Calculated properties

formula	space group	system	theory	remark	result
manganese monogermanide	P213	+3% uniaxial strain along [001]	MACE-MPA-0 (machine-learned potential)	-	energy relative to the unstrained structure 7.059 meV atom⁻¹; uniaxial stress (tension positive) 5.445 GPa
BT2	Pnma	-	DFT (r2SCAN)	-	directional harmonic mean hole mass ⟨1/mh*⟩⁻¹ 3.269 m_0
Fe3B	Pnma	+1% uniaxial strain along [001]	hybrid DFT (HSE06)	doubtful	energy relative to the unstrained structure 0.818 meV atom⁻¹; uniaxial stress (tension positive) 1.730 GPa
δ-NbNi3	-	-3% uniaxial strain along [100]	hybrid DFT (HSE06)	-	density of states within about 0.2 eV of the Fermi energy 0.393 states/eV per atom; energy relative to the unstrained structure 10.93 meV atom⁻¹; uniaxial stress (tension positive) -9.498 GPa
C8H12Cl4N4O2V2	P-1	-	HSE06+D3	-	theoretical E_gap 4.2 eV
PbClI	P4/nmm	-	rev-vdW-DF2	-	formation enthalpy -1.1 eV/atom
AuSnBi	Cm	-	DFT (PBEsol)	-	mass density 10.96 g/cm3; mean NN distance 2.892 Å; unit-cell parameter a 8.139 Å; lattice parameter b 4.862 Å; c lattice constant 4.765 Å; β (conventional cell) 122.5 °
Hf4GaO8	F-43m	-	DFT (r2SCAN)	-	formation enthalpy -3.0 eV/atom